Simulation summary

1. monoclinic Ba₂LaNbS₆ (C2/m), (001) in-plane biaxial strain of +0.8%: DFT-PBE hole effective mass (harmonic mean over directions) 1.374 m₀, strain energy 0.608 meV per atom, average of the two in-plane principal stresses (tension taken as positive) 0.492 GPa
2. rhombohedral calcium cyanamide (R3̄m): DFT (r2SCAN) hole effective mass (harmonic mean over directions) 0.868 m₀
3. gahnite (zinc aluminate), (001) in-plane biaxial strain of +1.2%: rSCAN (remark: doubtful) hole effective mass (harmonic mean over directions) 0.943 m₀
4. Li4SrCS (P-6m2): DFT-PBE (remark: doubtful: the gap is so narrow that the bands may be inverted) hole effective mass (harmonic mean over directions) 0.725 m₀
5. rhombohedral alumina (R3m): DFT-PBE hole effective mass (harmonic mean over directions) 0.778 m₀
6. trigonal Ge₂SbScSe₅ (P3m1): DFT (LDA) hole effective mass (harmonic mean over directions) 0.582 m₀, modulus of rigidity (Hill average) 33.92 GPa, VRH-averaged elastic modulus E 84.08 GPa, elastic tensor component C11 110.9 GPa, elastic tensor component C12 30.42 GPa
7. tetragonal O₆PbSn₂Sr (P4/mmm): DFT-PBEsol (remark: doubtful) hole effective mass (harmonic mean over directions) 1.305 m₀
8. monoclinic BeCd₄Te₈Zn₃ (Pm), +2% biaxial (100) strain at constant perpendicular cell length: DFT (LDA) hole effective mass (harmonic mean over directions) 0.211 m₀, average of the two in-plane principal stresses (tension taken as positive) 2.124 GPa
9. monoclinic zinc metasilicate (Cm), under uniaxial strain of +2% in the [001] direction, other dimensions fixed: DFT-PBEsol (remark: doubtful) hole effective mass (harmonic mean over directions) 1.443 m₀
10. monoclinic LaO₈P₃ (Cm): TPSS hole effective mass (harmonic mean over directions) 1.784 m₀
11. monoclinic ordered MgI₀.₂₅Br₁.₇₅ (Cm): DFT (r2SCAN) hole effective mass (harmonic mean over directions) 1.150 m₀
12. orthorhombic magnesium cobaltite (Pmmn), -3.6% biaxial (100) strain at constant perpendicular cell length: DFT-PBE (remark: doubtful) hole effective mass (harmonic mean over directions) 3.006 m₀
13. GaAl6N7 (R3m), -0.5% biaxial strain in the (0001) plane: DFT-PBEsol hole effective mass (harmonic mean over directions) 0.719 m₀, strain energy 0.861 meV per atom, average of the two in-plane principal stresses (tension taken as positive) -2.476 GPa
14. tetragonal LaLiO₇V₂ (I4̄m2), uniaxial strain ε = +1% along [110]: DFT (r2SCAN) (remark: doubtful) hole effective mass (harmonic mean over directions) 1.304 m₀
15. monoclinic ordered Sn₀.₅Si₀.₅O₂ (P2₁/c): DFT (LDA) hole effective mass (harmonic mean over directions) 1.468 m₀
16. monoclinic Ge₂O₆Ti (C2), uniaxial strain ε = -3% along [001]: DFT-PBEsol (remark: doubtful) hole effective mass (harmonic mean over directions) 3.422 m₀